Q: What does HSE06 give for interstitial O in a TiN(001)/a-Al2O3/TiN(001) stack (2.1 Å inside the electrode from interface 1, 8.6×10¹³ per cm²) (remark: one site in one model; the defect moves or rebonds away from this site)?
A: The charge state of the O atom by Bader charge partitioning is -1.48 e.